Calculations on the Σ53 (6-41)[11-2] symmetric tilt grain boundary in bcc Ta with RPBE (remark: the same calculation in r2SCAN missed its lab check; may depend on the cell's size) yield a grain boundary energy of 1.341 J/m². With ωB97M-V, we obtain for the gas-phase reaction Ni(EtCp)2 → NiH(EtCp) + cyclo[C(CHCH3)CHCHCHCH] (remark: this method missed its lab check on main-group barriers; the saddle lies below the separated products; a bond opens before this saddle, over an unknown barrier) an activation enthalpy at 298 K (one step) of 235.9 kJ/mol and an activation entropy at 298 K and 1 bar (one step) of 5 J/(mol K). Calculations on a Cl atom (bonded to 3 Ru of the surface; one of 2 alike) of reacted PCl3 (split into ClP (on O and Ru) and 2 × Cl (on Ru)) on Ru(0001) surface with a 1/4 ML p(2×2) oxygen adlayer in hcp hollow sites (coverage 0.99 per nm²) with PBEsol ΔSCF on r2SCAN+rVV10 geometries (remark: its lab check passed, but had no case like this; other products may be lower) yield a core-level Cl 2p3/2 binding energy (from the Fermi level, calibrated to one measured line) of 198.58 eV. With HSE06 on r2SCAN geometries, we obtain for 4H-SiC (P63mc) doped with tellurium to 1.3×10²¹ cm⁻³ (2.78% of the carbon sites) (periodic array of neutral dopants, site beside 4 Si (hexagonal), at the undoped r2SCAN lattice, site symmetry m, no spin-orbit coupling) (remark: not checked against measurements; another form is close in energy, and other methods may prefer it; the valence band edge is ill-defined) a calculated mean energy of the second-lowest impurity band in the gap (above the valence band edge) of 2.13 eV, a calculated bottom of the second-lowest impurity band in the gap (above the valence band edge) of 1.90 eV, a calculated top of the second-lowest impurity band in the gap (above the valence band edge) of 2.33 eV, a filling of the second-lowest impurity band in the gap of 100 %, a share on Te of the second-lowest impurity band in the gap of 6 % and a share on Te's neighbors of the second-lowest impurity band in the gap of 24 %. With harmonic transition-state theory on RPBE//rev-vdW-DF2, we obtain for the reaction Zn(C2H5)2* → Zn(C2H5)* + C2H5* on Rh(111) (remark: it probably has a faster way to split; no saddle, as the path falls straight to the products; a reactant or product has no intact minimum) a log10 of the backward rate constant in s⁻¹ (300 °C, per site at unit coverages) of 2.5. With transition-state theory on HSE06-D3(BJ)//r2SCAN+rVV10, we obtain for the etch step F2(g) → F (on a further Si and a further Si) + F (on the site's neighbour Si), with the surface's Si-Si parted (the first reaction of F2 near the Si-Si dimer bond of (*O)2(*SiF)SiF; O inserted in two of its back bonds) on (2×1) Si(100) with one fluorine atom chemisorbed on each atom of the surface dimers (1.18 nm² cell) (remark: r2SCAN+rVV10 missed its lab check on barriers; another bond may react more easily) a log10 of the rate of crossing the barrier in s⁻¹ (from the gas at 1 Torr, per free site, 25 °C) of 1.0, a log10 of the rate of crossing the barrier in s⁻¹ (from the gas at 1 Torr, per free site, 250 °C) of 2.1 and a log10 of the rate of crossing the barrier in s⁻¹ (from the gas at 1 Torr, per free site, 600 °C) of 2.8. With rev-vdW-DF2, we obtain for adsorbed BiCl3 on bare Cu(111) (coverage 1.14 per nm², intact) (remark: at best metastable, as a reacted form is lower in r2SCAN+rVV10) a shortest bond from adsorbate Cl to surface Cu of 2.45 Å. With transition-state theory on optB88-vdW//r2SCAN+rVV10, we obtain for the reaction Mo(MeCp)(CO)2(NO) → O* + C8H7MoNO2* (Mo(MeCp)(CO)2(NO) = dicarbonyl(methylcyclopentadienyl)(nitrosyl)molybdenum) at a full inhibitor layer of acetic acid (bound by AcOH → C2H3O* + O* + ½ H2; 3.9 per nm²) on clean Mo(110) (1.54 nm² cell, gas at 10 Pa) (remark: not checked against measurements; from a constrained structure, not a true saddle; with estimated vibrations) a log10 of the reverse rate constant in s⁻¹ (250 °C) of -9.7 and a log10 of the reaction probability per collision (250 °C) of 0.0. Calculations on nitrogen incorporated on the oxygen sublattice in bixbyite In2O3 (neutral, 1 unpaired electron) with r2SCAN + T-matrix and Boltzmann transport (remark: this method missed its lab check; leaves out scattering by the defect's spin or reorientation) yield a lattice thermal conductivity at 300 K (1e17 defects/cm³) of 13.4 W/(m K), a lattice thermal conductivity at 300 K (1e18 defects/cm³) of 13.4 W/(m K), a lattice thermal conductivity at 300 K (1e19 defects/cm³) of 13.3 W/(m K), a lattice thermal conductivity at 300 K (1e20 defects/cm³) of 12.6 W/(m K) and a lattice thermal conductivity at 300 K (1e21 defects/cm³) of 9.46 W/(m K). With HSE06 on r2SCAN geometries, we obtain for an O atom (bonded to 1 In and 2 Ga; 3.50 Å from the defect) at interstitial H (charge -1; as a hydroxyl; nearest metals Ga at 2.3 Å, Ga at 2.4 Å, Ga at 2.5 Å, In at 2.5 Å and In at 2.8 Å) in amorphous In-Ga-Zn oxide (In:Ga:Zn = 2:3:1) (remark: such values missed their lab check; a learned potential made the glass; it may ionize in a larger cell; metals trap two of the electrons, and in HSE06 such forms are almost never as stable as charge +1; the sign means little, as η is near 1) a quadrupole coupling C_Q of ¹⁷O of 5.51 MHz. With RPBE on rescaled rev-vdW-DF2 geometries, we obtain for inward diffusion of C at the Si-terminated C54-TiSi2(111) surface (axes a < b < c, 1.5 C atoms/nm², from its most stable site up to 2.15 Å deep to that 2.15 to 4.3 Å deep) (remark: not checked against measurements; the clean surface is partly reconstructed; a host atom moved far off its site) an overall barrier (without zero-point energy) of 1.02 eV. With HSE06 + Boltzmann transport with a constant relaxation time, we obtain for H5La2 in I4_1/amd, tetragonal (r2SCAN structure) (remark: the same calculation in r2SCAN missed its lab check on Hall coefficients for a constant mean free path; the mean Hall coefficient's sign depends on the scattering that is assumed) an ordinary weak-field Hall coefficient at 295 K (negative if electron-like) (field along a) of -1.52 ×10⁻¹⁰ m³/C, an ordinary weak-field Hall coefficient at 295 K (negative if electron-like) (field along c) of 27.9 ×10⁻¹⁰ m³/C and an ordinary weak-field Hall coefficient at 295 K (negative if electron-like) (averaged over directions) of 8.29 ×10⁻¹⁰ m³/C.